We ran DD-r²SCANH on N substituting for O (site 4 of 4) in Mg3Zn4O7 (Imm2) (1 in 14) and found that its calculated energy gap between occupied and unoccupied states is 3.403 eV, its net μ_spin per cell is 1 μ_B and its largest local spin magnetic moment μ_spin is 0.700 μ_B. We ran HSE06 on a neutral Cu interstitial in SrCu12 (C2/m) (26-atom cell) and found that its DOS near EF (about ±0.4 eV) is 0.248 states/eV per atom. When the neutral point defect Cu_Au (next to 8 Au and 2 Cu) in intermetallic SrAu11Cu (#2) (26-atom cell) is calculated with r²SCAN+SOC (remark: doubtful), the DOS near EF (about ±0.4 eV) is 0.257 states/eV per atom. We ran r2SCAN on a thin (110)-oriented layer of intermetallic Hf2Au3Cu (about 7 Å thick, with Hg for the outermost Au) (remark: doubtful) and found that its work function Φ is 4.37 eV. We ran PBEsol+D3(BJ) on the (101) surface of CuAlSe2 (P42/m) (4.2 Å film) and found that its E_vac − E_CBM is 3.58 eV. When nickel platinum aluminum silicide (Ni2Pt2AlSi7) (#42) is calculated with PBEsol, the average volume per atom is 14.5 Å³ per atom. We ran r²SCAN+D3(BJ)-ATM on a (10-10)-oriented surface of gallium aluminum phosphide (GaAl2P3) (#157) (5.8 Å film) and found that its E_surf is 1.05 J/m². We ran MACE-MPA-0 (machine-learned potential) on Sc5HfN4 (C2/m) and found that its bulk elastic modulus is 131 GPa. When an atomically thin sheet of GeTe (germanium monotelluride) (#156) (2 layers) is calculated with HSE03+SOC, the calculated smallest direct gap is 1.752 eV. When CoLaPoO6 (#149) is calculated with PBEsol+SOC (remark: doubtful), the harmonic average of the effective mass of holes over crystal directions is 2.834 m0. We ran AM05 on the (101) surface of Sc4ZrRu5 (P4/mmm) (12.5 Å film) and found that its work function Φ is 3.00 eV. When the (010) surface of InGa2As2Sb (Cm) (4.2 Å film) is calculated with r²SCAN+D4, the ionization potential (IP) is 5.25 eV.